| Compound | Space group | Case | Method | Result |
|---|---|---|---|---|
| CdHgGeSiP4 | I-4 | - | MACE-MPA-0+D3(BJ) (machine-learned potential) | G_H 26.29 GPa; modulus of elasticity (Hill average) 71.34 GPa; elastic tensor component C11 118.6 GPa; elastic tensor component C12 76.31 GPa; elastic tensor component C13 71.12 GPa; elastic tensor component C33 88.21 GPa |
| As5 I1 Te7 | P1 | neutral missing arsenic atom (v_{As}) (site 4 of 5), 26 atoms/cell | HSE06+D3(BJ) | calculated maximum gap around the Fermi energy 0.377 eV; calculated occupied-unoccupied gap 0.000 eV |